Computed values

Formula	Space group	Method	Remark	E_mix (ref. YB2 and YC2, both P6/mmm) [meV/atom]
hexagonal YBC	#187	vdW-DF-cx	doubtful: it includes the strain energy of another functional's geometry	-145.4
orthorhombic Y2B3C	#44	DFT-PBEsol	doubtful: the cell and its end members may not have kept one structure	-90.09